First-principles data

a-SiO2 with 4.1 Si-CH3 groups/nm², etch step (*O)3Si(CH3) + HF(g) + NH3(g) → (*O)3SiF + CH4(g) + NH3(g) (HF replacing CH3, with NH3 as the proton's relay), at the silicon atom originally bound to oxygen at 1.61, 1.64 and 1.66 Å and to carbon at 1.84 Å, with the 1.84 Å bond being cleaved, 1.45 nm² slab model | r²SCAN+rVV10 (remark: one patch of a glass that a learned potential made; one site of one small amorphous model; the saddle covers only a later part of the step) | Si-F distance at the transition state (a bond that the reaction forms): 1.64 Å | N-H distance at the transition state (a bond that the reaction forms): 1.02 Å | C-H distance at the transition state (a bond that the reaction forms): 1.52 Å | scissile F–H bond length in the transition structure: 2.39 Å | scissile N–H bond length in the transition structure: 1.21 Å | scissile Si–C bond length in the transition structure: 2.25 Å
dimerized Si(100)-(2×1) with one terminal Si-F bond per dimer atom, etch step (*Si)2(*SiF)SiF + HF(g) → (*Si)2SiF2 + *SiHF (HF breaking the Si-Si dimer bond; doped with P; P in place of a subsurface Si, two bonds from the site), in-plane cell area of 1.18 nm² | r²SCAN+rVV10 (remark: a state is metallic, and so sensitive to the k-mesh) | Si-F distance at the transition state (a bond that the reaction forms): 1.94 Å | Si-H distance at the transition state (a bond that the reaction forms): 2.08 Å | scissile F–H bond length in the transition structure: 1.01 Å | TS bond distance of the Si–Si bond cleaved in the reaction: 2.91 Å | lower limit on the imaginary-mode frequency ν_i at the saddle point: 398 cm^-1